- Rb3TlO3 (P21/c): r²SCAN nearest neighbours (Tl–O) 2.12 Å, nearest neighbours (Rb–O) 2.70 Å
- Bi3TaO7 (P-1): r²SCAN elastic constant (C11) 156 GPa, elastic constant (C12) 39.1 GPa, elastic constant (C13) 49.6 GPa, elastic constant (C22) 119 GPa, elastic constant (C23) 69.1 GPa, elastic constant (C33) 224 GPa